First-principles data

amorphous indium gallium zinc oxide with an atomic ratio of In:Ga:Zn = 1:1:4, In atom (bonded to 5 O at 2.10 to 2.27 Å), quenched structure 3, no defects
functional: HSE06 on r2SCAN geometries
remark: such values missed their lab check, which had only other elements; a learned potential made the glass
¹¹⁵In quadrupolar coupling constant C_Q: -111 MHz